DFT results

With r²SCAN+rVV10, we obtain for stage-2 C12Li an imaginary dielectric function ε_2 (interband only) at 3 eV of 2.5 and an imaginary dielectric function ε_2 (interband only) at 5 eV of 3.3.
With DFT-r2SCAN, we obtain for Ag2Mg2Y in P-3m1 an imaginary dielectric function ε_2 (interband only) at 0.5 eV of 21, an imaginary dielectric function ε_2 (interband only) at 0.75 eV of 16, an imaginary dielectric function ε_2 (interband only) at 1 eV of 24, an imaginary dielectric function ε_2 (interband only) at 1.25 eV of 23, an imaginary dielectric function ε_2 (interband only) at 1.5 eV of 18 and an imaginary dielectric function ε_2 (interband only) at 2 eV of 15.
With DFT-r2SCAN, we obtain for NiRhTa in P63/mmc an imaginary dielectric function ε_2 (interband only) at 3 eV of 25 and an imaginary dielectric function ε_2 (interband only) at 5 eV of 13.
With DFT-r2SCAN, we obtain for Hf2Mg2Zr in I4/mmm an imaginary dielectric function ε_2 (interband only) at 3 eV of 13 and an imaginary dielectric function ε_2 (interband only) at 5 eV of 5.1.